DFT results

CuGaSi2O6 (R3), -2% biaxial strain in the (0001) plane | r2SCAN meta-GGA | computed energy band gap: 0.84 eV
VTi₂S₂Se₄ (P3m1, no. 156), with the lattice vectors of Nb₂VS₂Se₄ | mBEEF | computed energy band gap: 0.00 eV
Zn₆Cu₄PtPd (I4/mmm, no. 139) | HISS | computed energy band gap: 0.00 eV
OsU₂C₂ (I4/mmm, no. 139) | GGA-PBEsol | computed energy band gap: 0.00 eV